Computed values

r2SCAN + transition-state theory with r2SCAN vibrations gives the Al adatom on the terminating Al layer of C2/m-phase CuAl(111̄) (lowest-energy (1×1) reconstruction found, cell with β = 125°) (remark: this method missed its lab check on pure metals' adatoms; its lowest form is Al vacancy plus 2 × Al adatom; a lower form of the defect may exist; this form of the face wouldn't be stable in equilibrium; the path runs obliquely to this direction) a log10 of the defect's own diffusion coefficient in cm²/s at 300 °C (across [1-10]) of -8.7.

PBEsol + transition-state theory with r2SCAN vibrations predicts that the palladium adatom on a (112̄0)-oriented, Pd-terminated surface of Fe₂P-structure Pd₂Si (unreconstructed, termination with the lowest surface energy) (remark: the same calculation in r2SCAN missed its lab check on pure metals' adatoms; the vibrations may not be converged with the k-points; this ideal face wouldn't be stable in equilibrium; the crystal distorts easily, so it may depend on the cell; may be far off, as the crystal is nearly unstable; an unusually small prefactor, for which the harmonic approximation is untested) has a log10 of the defect's own diffusion coefficient in cm²/s at 300 °C (along [001]) of -12.9.

PBEsol + transition-state theory with r2SCAN vibrations predicts that Ir–Si vacancy pair in iridium monosilicide [Pnma, #62] (remark: the same calculation in r2SCAN missed its lab check on diffusion in compounds; the perfect crystal would probably distort at 0 K; a lower path may exist; the crystal distorts easily, so it may depend on the cell) has a log10 of the defect's own diffusion coefficient in cm²/s at 300 °C (along c) of -16.5.

PBEsol + transition-state theory with r2SCAN vibrations gives Ta vacancy in Ta2Si [I4/mcm] (remark: the same calculation in r2SCAN missed its lab check on diffusion in compounds) a log10 of the defect's own diffusion coefficient in cm²/s at 300 °C (in the basal plane) of -28.0.

PBEsol + transition-state theory with r2SCAN vibrations gives the Sc vacancy on Sc/Si-terminated CrB-type ScSi(001) (ideal cut) (remark: the same calculation in r2SCAN missed its lab check on pure metals' adatoms; a lower path may exist) a log10 of the defect's own diffusion coefficient in cm²/s at 300 °C (along [100]) of -15.4, a log10 of the surface mass-transport diffusivity δD in cm³/s at 100 °C (along [100], stoichiometric crystal) of -46.3, a log10 of the surface mass-transport diffusivity δD in cm³/s at 300 °C (along [100], stoichiometric crystal) of -33.5 and a log10 of the surface mass-transport diffusivity δD in cm³/s at 400 °C (along [100], stoichiometric crystal) of -29.9.

PBEsol + transition-state theory with r2SCAN vibrations gives substitutional Si on the Hf sublattice paired with a single Hf vacancy in dihafnium silicide [I4/mcm, #140] (remark: the same calculation in r2SCAN missed its lab check on diffusion in compounds; a lower path may exist) a log10 of the defect's own diffusion coefficient in cm²/s at 300 °C (in the basal plane) of -23.4.

r2SCAN + transition-state theory with r2SCAN vibrations predicts that the Si vacancy on Ni/Si-terminated δ-Ni2Si(101) (unreconstructed, termination with the lowest surface energy) (remark: this method missed its lab check on pure metals' adatoms; may include the magnetism of the slab's underside; uses lower magnetic states in which it wasn't relaxed) has a log10 of the defect's own diffusion coefficient in cm²/s at 300 °C (along [010]) of -15.4, a log10 of the surface mass-transport diffusivity δD in cm³/s at 100 °C (along [010], stoichiometric crystal) of -42.4, a log10 of the surface mass-transport diffusivity δD in cm³/s at 300 °C (along [010], stoichiometric crystal) of -31.0 and a log10 of the surface mass-transport diffusivity δD in cm³/s at 400 °C (along [010], stoichiometric crystal) of -27.8.

r2SCAN + transition-state theory with r2SCAN vibrations predicts that an Ir vacancy in the (331) surface of fcc Ir (without surface reconstruction) (remark: this method missed its lab check on pure metals' adatoms) has a log10 of the defect's own diffusion coefficient in cm²/s at 300 °C (across [-110]) of -19.1, a log10 of the surface mass-transport diffusivity δD in cm³/s at 100 °C (across [-110]) of -47.3, a log10 of the surface mass-transport diffusivity δD in cm³/s at 300 °C (across [-110]) of -33.8 and a log10 of the surface mass-transport diffusivity δD in cm³/s at 400 °C (across [-110]) of -30.1.

r2SCAN + transition-state theory with r2SCAN vibrations predicts that a vacancy on the Y sublattice in yttrium monosilicide [Cmcm, #63] (remark: this method missed its lab check on diffusion in compounds; a lower path may exist) has a log10 of the defect's own diffusion coefficient in cm²/s at 300 °C (along b) of -23.4.

RPBE + transition-state theory with r2SCAN vibrations gives the Rh adatom on Al-terminated CsCl-type RhAl(210) (ideal cut, lowest-energy termination) (remark: the same calculation in r2SCAN missed its lab check on pure metals' adatoms; a lower path may exist; uses lower magnetic states in which it wasn't relaxed) a log10 of the defect's own diffusion coefficient in cm²/s at 300 °C (across [001]) of -21.9, a log10 of the surface mass-transport diffusivity δD in cm³/s at 100 °C (across [001], stoichiometric crystal) of -46.0, a log10 of the surface mass-transport diffusivity δD in cm³/s at 300 °C (across [001], stoichiometric crystal) of -32.8 and a log10 of the surface mass-transport diffusivity δD in cm³/s at 400 °C (across [001], stoichiometric crystal) of -29.1.

r2SCAN + transition-state theory with r2SCAN vibrations gives the Si vacancy on Si-terminated C49 HfSi2(021) (ideal cut) (remark: this method missed its lab check on pure metals' adatoms; another, rearranged cut of this plane is lower; this ideal face wouldn't be stable in equilibrium) a log10 of the defect's own diffusion coefficient in cm²/s at 300 °C (along [100]) of -10.4, a log10 of the surface mass-transport diffusivity δD in cm³/s at 100 °C (along [100], stoichiometric crystal) of -31.0, a log10 of the surface mass-transport diffusivity δD in cm³/s at 300 °C (along [100], stoichiometric crystal) of -23.6 and a log10 of the surface mass-transport diffusivity δD in cm³/s at 400 °C (along [100], stoichiometric crystal) of -21.5.

RPBE + transition-state theory with r2SCAN vibrations gives Si vacancy in HfSi [Pnma] (remark: the same calculation in r2SCAN missed its lab check on diffusion in compounds) a log10 of the defect's own diffusion coefficient in cm²/s at 300 °C (along b) of -9.9.